When a neutral vacant C site (site 1 of 2) in NbC (niobium carbide) (P6$_3$/mmc) (48-atom cell, Nb-rich growth conditions) is calculated with PET-OMat-S (machine-learned potential), the defect formation energy is -0.7 eV.

When neutral Ga on the vanadium site in VCuGa$_2$ (P4/mmm) (32-atom cell, chemical potentials of the pure elements) is calculated with r²SCAN, the defect formation energy is 2.7 eV.